Calculated properties

rev-vdW-DF2 predicts that Zr₃TiTe₈ (R3̄m) has an atomic volume of 30.2 Å³/atom.
SOGGA predicts that a (100)-oriented surface of VRh₂Ga (I4/mmm) (7.8 Å thin film) (remark: doubtful: it includes the strain energy of another functional's geometry) has a surface energy σ of 2.64 J m⁻².
GGA-PBEsol predicts that the (11-20) surface of YSc2Pd4Zn (R-3m) (4.6 Å film) has a DOS within ~0.2 eV of E_F of 0.684 states/eV per atom.
GGA-PBEsol gives N substituting for O (next to 1 Cd and 3 Zn) in CdZn₅O₆ (C222) (substitution level 1/12) a net spin magnetisation per cell of 0.978 Bohr magnetons.
r²SCAN predicts that TiV₃Ru₈Ni₄ (I4/mmm) has an E_f of -0.21 eV/atom.
HSE gives a (112̄0)-oriented surface of Eu₂PI (R3̄m) (8.5 Å thin film) a maximum local spin moment of 6.935 Bohr magnetons.
r²SCAN predicts that Pb substituting for Ga in La₅Ru₃Ga₂ (I2₁3) (substitution level 1/8) (remark: doubtful) has a substitution energy E_sub of 0.30 eV.
GGA-PBEsol predicts that Ag substituting for vanadium in VPd₃ (Pm3̄m) (substitution level 1/8) (remark: doubtful) has a substitution energy E_sub of -0.01 eV.